r2SCAN with half a core hole run on amorphous InGaZnO4, O atom (neighbours Ga at 1.85 Å (which has 4 O), Zn at 2.07 Å (5 O), Zn at 2.12 Å (5 O), In at 2.18 Å (6 O)), defect-free, quenched sample 6, 1 eV broadening, energy scale calibrated to ZnO's measured peak (remark: such values missed their lab check; a learned potential made the glass) finished: E_onset (O K-edge, σ = 0.25 Mb) = 532.66 eV, center of gravity of the O K-edge absorption from 528 to 548 eV = 538.79 eV, position of the 1st of 3 absorption peaks at the O K edge = 535.8 eV, energy position of oxygen K-edge XANES peak 2 of 3 = 539.1 eV, O K-edge XANES peak position (peak 3 of 3) = 543.3 eV